First-principles data

- amorphous InGaZnO$_{4}$, Zn atom (bonded to 3 O and 1 H; to 4 O without the defect; 1.68 Å from the defect) at interstitial H (charge -1; as H on metal; nearest metals Zn at 1.7 Å, Zn at 1.7 Å, In at 2.6 Å, Ga at 3.3 Å and Zn at 3.3 Å): r2SCAN meta-GGA (remark: such values missed their lab check; a learned potential made the glass; usually not the lowest form at this charge) ⁶⁷Zn quadrupolar coupling constant C_Q -10.8 MHz, electric field gradient asymmetry parameter 0.66